DFT results

r2SCAN+rVV10 gives the reaction Ge2H6(g) → Ge2H5* + H* (dissociative adsorption) at the two atoms of one dimer (bare Ge and bare Ge) on clean Si(001)-2×1 (2.36 nm² cell) a length of the new Ge-Ge bond in the product of 2.42 Å and a length of the new H-Ge bond in the product of 1.54 Å.
r2SCAN+rVV10 predicts that the reaction Ge2H6(g) → GeH3* + GeH3* (dissociative adsorption; GeH3 goes to the Ge adatom and GeH3 to the Ge rest atom) at an adatom and the nearest rest atom (bare Ge and bare Ge) on clean Ge(111) 2×2 surface with Ge adatoms (1.66 nm² simulation cell) has a length of the new Ge-Ge bond in the product (shorter of two) of 2.42 Å and a length of the new Ge-Ge bond in the product (longer of two) of 2.44 Å.